Computed values

- TaN (P$\bar{6}$): r2SCAN energy relative to competing phases 29 meV atom⁻¹
- Sn$_2$GeAs$_4$ (P$\bar{1}$): r²SCAN+rVV10 energy relative to competing phases 31 meV atom⁻¹
- Sr3LaScN4 (P2_1/c, no. 14): r2SCAN energy relative to competing phases 52 meV atom⁻¹, cohesive energy per atom 4.76 eV atom⁻¹
- Ge$_5$C$_2$F$_2$ (P$\bar{1}$): r²SCAN+rVV10 energy relative to competing phases 82 meV atom⁻¹, total DOS at the Fermi energy 0.02 per eV per atom
- Cd$_3$IrO$_6$ (R3): r2SCAN energy relative to competing phases 36 meV atom⁻¹
- In$_4$C$_4$PH$_{12}$ClF$_{12}$ (Cm): r2SCAN energy relative to competing phases 37 meV atom⁻¹
- Fe$_4$Rh$_3$Pd (Im$\bar{3}$m): r2SCAN energy relative to competing phases 43 meV atom⁻¹, total DOS at the Fermi energy 0.83 per eV per atom
- LaTa$_2$NbN$_6$ (P2$_1$/c): r2SCAN energy relative to competing phases -6 meV atom⁻¹
- Ca$_3$Zn$_2$O$_5$ (Pmn2$_1$): r2SCAN energy relative to competing phases 18 meV atom⁻¹, cohesive energy per atom 4.91 eV atom⁻¹
- MgPtGa (P6$_3$/mmc): r2SCAN (remark: with spin-orbit coupling) energy relative to competing phases 52 meV atom⁻¹
- Al2Sn3N4 (P3m1): r²SCAN+rVV10 energy relative to competing phases 58 meV atom⁻¹, cohesive energy per atom 4.82 eV atom⁻¹
- CrV$_3$O$_8$ (P$\bar{1}$): r²SCAN+U energy relative to competing phases 5 meV atom⁻¹
- Ag$_{11}$Mg$_{11}$Fe$_3$AlO$_3$F$_{39}$ (P1): r2SCAN energy relative to competing phases 36 meV atom⁻¹, cohesive energy per atom 4.35 eV atom⁻¹
- InGeSb (P3): r²SCAN+rVV10 energy relative to competing phases 49 meV atom⁻¹
- Li$_2$MgAs$_2$ (C2/m): r²SCAN+rVV10 energy relative to competing phases 100 meV atom⁻¹, total DOS at the Fermi energy 0.01 per eV per atom
- MnTh2N3 (Immm): r2SCAN energy relative to competing phases -15 meV atom⁻¹